HSE06 predicts that Na2O10Te2U (space group #12) has a theoretical maximum gap around the Fermi energy of 3.823 eV and a theoretical gap between the highest occupied and lowest unoccupied levels of 3.823 eV.

r2SCAN predicts that In3NAsSb (space group Imm2) has a lattice parameter along the a axis of 4.161 Å, a cell length b of 4.182 Å and a unit-cell edge length c of 17.47 Å.

PBEsol predicts that Va_Hf (q = 0) (next to 6 C) in AlCHf3N (space group #164) (48-site supercell, all Δμ = 0 relative to the elemental phases) has an E_f of 8.0 eV.

PBEsol gives Mg4NiO5 (space group #12) an elastic Debye temperature θD of 825.7 K.